DFT results

Q: What does HSE give for Sr2Mn2OTe2F2 (space group I4/mmm) (-1.5% strain applied along the [110] axis)?
A: The calculated E_g is 2.34 eV.

Q: What does r²SCAN give for ordered Ba0.25Ca0.75Se (space group P4/mmm) (external pressure of 6 GPa)?
A: The cell parameter a is 4.222 angstrom, the cell length c is 11.82 angstrom, the density ρ is 4.519 g/cm3, the mean nearest-neighbour (NN) spacing is 2.879 angstrom, the minimum distance from Ba to its nearest neighbors is 2.986 angstrom and the maximum distance from Ba to its first-shell neighbors is 3.095 angstrom.

Task: estimate the r²SCAN result for TiNb2Si2C5 (space group P3m1) (remark: without LO-TO splitting).
Answer: ω_max(Γ) 794 cm^-1

Q: What does HSE give for YP2 (space group P6/mmm)?
A: The wavenumber of the lowest-lying optical phonon at the Brillouin zone centre (negative if imaginary) is -118.7 cm^-1.